At the r²SCAN level, SrLa<sub>2</sub>Cu<sub>2</sub>O<sub>6</sub> [I4/mmm, no. 139] shows a ∂E<sub>g</sub>/∂p of 0.6 meV/GPa, a calculated volume deformation potential of the band gap a<sub>V</sub> of -0.09 eV, a calculated rate of change of the minimum vertical gap with the natural logarithm of volume of -1.18 eV, a fractional change in magnetic moment per fractional change in volume of 0.34 and a bulk modulus (K) of 141 GPa.